According to LAK on r2SCAN geometries, an In atom (neighbours O at 2.06, 2.23, 2.23, 2.25, 2.26 and 2.38 Å; nearest metal Zn at 3.00 Å; 2.68 Å from the defect) at interstitial H (charge 0; as H on metal; nearest metals Zn at 1.7 Å, Zn at 1.8 Å, In at 2.3 Å, In at 2.7 Å and Zn at 3.5 Å) in amorphous indium zinc oxide with an atomic In:Zn ratio of 1:2 (remark: a learned potential made the glass; the isotropic part lacks core polarization; this form is never the stable one in HSE06) has a ¹¹⁵In hyperfine tensor average (A_xx + A_yy + A_zz)/3 of -45.2 MHz, a principal ¹¹⁵In hyperfine coupling constant of least magnitude of -44.6 MHz, an A_mid(¹¹⁵In) (hyperfine principal value of intermediate magnitude) of -45.4 MHz and a largest-magnitude principal value of the ¹¹⁵In hyperfine tensor of -45.7 MHz.

According to HSE06 on r2SCAN geometries, an In atom (neighbours O at 2.04, 2.04, 2.13, 2.15 and 2.59 Å; nearest metal In at 3.12 Å; 3.61 Å from the defect) at an O vacancy holding one H (charge 0; as H on metal; the missing O was bonded to 2 In and 1 Zn; nearest metals Zn at 1.8 Å, In at 2.1 Å, In at 2.4 Å, Zn at 2.9 Å and Ga at 3.6 Å) in In-Ga-Zn oxide (amorphous, 2:1:2 metal atomic ratio) (remark: not checked against measurements; a learned potential made the glass; this method's Ga and In couplings were 30 to 70% too small in two measured radicals; the isotropic part lacks core polarization; this form is never the stable one in HSE06) has a ¹¹⁵In hyperfine tensor average (A_xx + A_yy + A_zz)/3 of -23.3 MHz, a principal ¹¹⁵In hyperfine coupling constant of least magnitude of -21.4 MHz, an A_mid(¹¹⁵In) (hyperfine principal value of intermediate magnitude) of -24.1 MHz and a largest-magnitude principal value of the ¹¹⁵In hyperfine tensor of -24.5 MHz.

At the HSE06 on r2SCAN geometries level, an In atom (neighbours O at 2.10, 2.11 and 2.13 Å; nearest metal Zn at 3.08 Å; 2.24 Å from the defect) with the most spin in its sphere at an O vacancy holding one H (charge 0; as H on metal; the missing O was bonded to 1 In, 1 Ga and 2 Zn; nearest metals Ga at 1.9 Å, Zn at 2.0 Å, In at 2.2 Å, Zn at 2.7 Å and Ga at 3.5 Å) in reduced-density amorphous InGaZnO4 (ρ = 5.53 g cm⁻³) (remark: not checked against measurements; a learned potential made the glass; it may ionize in a larger cell; this method's Ga and In couplings were 30 to 70% too small in two measured radicals; the isotropic part lacks core polarization; this form is never the stable one in HSE06) shows a ¹¹⁵In hyperfine tensor average (A_xx + A_yy + A_zz)/3 of 6878 MHz, a principal ¹¹⁵In hyperfine coupling constant of least magnitude of 6791 MHz, an A_mid(¹¹⁵In) (hyperfine principal value of intermediate magnitude) of 6795 MHz and a largest-magnitude principal value of the ¹¹⁵In hyperfine tensor of 7049 MHz.

According to HSE06 on r2SCAN geometries, an In atom (neighbours O at 2.09, 2.14, 2.14, 2.14 and 2.25 Å; nearest metal In at 2.92 Å; 4.5 Å from the defect) at an O vacancy (charge +1; the missing O was bonded to 3 In; nearest metals In at 1.9 Å, In at 2.1 Å, In at 2.7 Å, Zn at 3.0 Å and Zn at 3.3 Å) in amorphous In-Zn oxide (In:Zn = 1:1) (remark: not checked against measurements; a learned potential made the glass; this method's Ga and In couplings were 30 to 70% too small in two measured radicals; the isotropic part lacks core polarization; this form is never the stable one in HSE06) has a ¹¹⁵In hyperfine tensor average (A_xx + A_yy + A_zz)/3 of -18.2 MHz, a principal ¹¹⁵In hyperfine coupling constant of least magnitude of -17.0 MHz, an A_mid(¹¹⁵In) (hyperfine principal value of intermediate magnitude) of -18.7 MHz and a largest-magnitude principal value of the ¹¹⁵In hyperfine tensor of -18.8 MHz.

According to LAK on r2SCAN geometries, an In atom (neighbours O at 2.08, 2.14, 2.15, 2.16, 2.19 and 2.54 Å; nearest metal In at 3.07 Å; 5.44 Å from the defect) at an O vacancy (charge +1; the missing O was bonded to 4 In; nearest metals In at 2.0 Å, In at 2.3 Å, In at 2.4 Å, In at 2.8 Å and Zn at 3.7 Å) in amorphous indium zinc oxide with an atomic In:Zn ratio of 2:1 (remark: not checked against measurements; a learned potential made the glass; the structure isn't a minimum in HSE06; it may ionize in a larger cell; the isotropic part lacks core polarization; this form is never the stable one in HSE06) has a ¹¹⁵In hyperfine tensor average (A_xx + A_yy + A_zz)/3 of 49.5 MHz, a principal ¹¹⁵In hyperfine coupling constant of least magnitude of 47.5 MHz, an A_mid(¹¹⁵In) (hyperfine principal value of intermediate magnitude) of 47.6 MHz and a largest-magnitude principal value of the ¹¹⁵In hyperfine tensor of 53.4 MHz.

At the HSE06 on r2SCAN geometries level, an In atom (neighbours O at 2.06, 2.07, 2.10, 2.30 and 2.34 Å; nearest metal Ga at 3.08 Å; 5.64 Å from the defect) at an O vacancy (charge +1; the missing O was bonded to 1 In and 2 Zn; nearest metals Zn at 2.0 Å, Zn at 2.3 Å, In at 2.3 Å, Ga at 3.3 Å and Ga at 3.5 Å) in In-Ga-Zn oxide (amorphous, 1:1:2 metal atomic ratio) (remark: not checked against measurements; a learned potential made the glass; it may ionize in a larger cell; this method's Ga and In couplings were 30 to 70% too small in two measured radicals; the isotropic part lacks core polarization; this form is never the stable one in HSE06) shows a ¹¹⁵In hyperfine tensor average (A_xx + A_yy + A_zz)/3 of 111 MHz, a principal ¹¹⁵In hyperfine coupling constant of least magnitude of 110 MHz, an A_mid(¹¹⁵In) (hyperfine principal value of intermediate magnitude) of 111 MHz and a largest-magnitude principal value of the ¹¹⁵In hyperfine tensor of 111 MHz.

According to LAK on r2SCAN geometries, an In atom (neighbours O at 2.07, 2.11, 2.16, 2.25 and 2.37 Å; nearest metal Zn at 3.15 Å; 6.42 Å from the defect) at an O vacancy holding one H (charge 0; as H on metal; the missing O was bonded to 3 Ga; nearest metals Ga at 1.8 Å, Ga at 2.0 Å, Ga at 2.3 Å, In at 2.9 Å and Zn at 3.1 Å) in In-Ga-Zn oxide (amorphous, 1:4:1 metal atomic ratio) (remark: not checked against measurements; a learned potential made the glass; the structure isn't a minimum in HSE06; the isotropic part lacks core polarization; this form is never the stable one in HSE06) has a ¹¹⁵In hyperfine tensor average (A_xx + A_yy + A_zz)/3 of 39.2 MHz, a principal ¹¹⁵In hyperfine coupling constant of least magnitude of 37.8 MHz, an A_mid(¹¹⁵In) (hyperfine principal value of intermediate magnitude) of 37.9 MHz and a largest-magnitude principal value of the ¹¹⁵In hyperfine tensor of 41.9 MHz.

According to HSE06 on r2SCAN geometries, an In atom (neighbours O at 2.11, 2.13, 2.16, 2.18 and 2.34 Å; nearest metal Zn at 2.96 Å; 2.08 Å from the defect) with the most spin in its sphere at an O vacancy (charge +1; the missing O was bonded to 3 In and 1 Zn; nearest metals In at 2.1 Å, Zn at 2.2 Å, In at 2.2 Å, In at 2.6 Å and Ga at 3.3 Å) in In-Ga-Zn oxide (amorphous, 2:1:1 metal atomic ratio) (remark: not checked against measurements; a learned potential made the glass; it may ionize in a larger cell; this method's Ga and In couplings were 30 to 70% too small in two measured radicals; the isotropic part lacks core polarization; this form is never the stable one in HSE06) has a ¹¹⁵In hyperfine tensor average (A_xx + A_yy + A_zz)/3 of 1725 MHz, a principal ¹¹⁵In hyperfine coupling constant of least magnitude of 1677 MHz, an A_mid(¹¹⁵In) (hyperfine principal value of intermediate magnitude) of 1678 MHz and a largest-magnitude principal value of the ¹¹⁵In hyperfine tensor of 1820 MHz.